First-principles data

PtCl2(CO)2/SiH3N(CH3)2 thermal ALD process for PtSi on Si-terminated PtSi(011) (b < a < c), doses: 10 Pa for 2 s then 100 Pa for 10 s, with 5 s purges / a mean-field microkinetic model on RPBE//rev-vdW-DF2 (worse than guessing on published processes) (remark: this model missed its lab check; growth from the precursor alone may be false; the model has no sink for the precursor's carbon, so any that stays limits growth; some by-products' volatility is assumed; saturation is unsure, as dense layers rebuild the surface; self-limited growth, off the film's composition) / net Pt growth per cycle (400 °C): 0.37 atoms/nm² / net Si growth per cycle (400 °C): 0.19 atoms/nm²